ωB97X-D3(BJ) run on gaseous MgCl(SMe), name: chloro(methanethiolato)magnesium finished: Mg–Cl interatomic distance = 2.178 Å, Mg–S interatomic distance = 2.263 Å, Cl-Mg-S bond angle = 179 °